First-principles data

Task: estimate the PBEsol result for ordered Cs₀.₅Rb₀.₅H in P4/mmm.
Answer: lowest zone-center optical phonon frequency (negative if imaginary) 28.66 cm⁻¹, mean high-frequency relative permittivity 3.716, polarization-averaged long-wavelength refractive index 1.928 and birefringence Δn (n_e − n_o) -0.012

Task: estimate the SevenNet-0 (machine-learned potential) result for Pt5Ni7 in Cm.
Answer: lowest zone-center optical phonon frequency (negative if imaginary) 66.70 cm⁻¹